Simulation summary

C3NbTa2 in Immm; DFT (PBEsol) (remark: without LO-TO splitting); highest Γ-point phonon frequency: 644 1/cm
BaGe4Ir4Sr in Cmmm; r2SCAN meta-GGA (remark: without LO-TO splitting); highest Γ-point phonon frequency: 247 1/cm
Pd2Te in P63/mmc; MACE-MPA-0 (machine-learned potential) (remark: without LO-TO splitting); highest Γ-point phonon frequency: 176 1/cm
C4SiTi2V in P3m1, -1.5% strain along the [11-20] axis, no transverse cell relaxation; r2SCAN meta-GGA (remark: without LO-TO splitting); highest Γ-point phonon frequency: 802 1/cm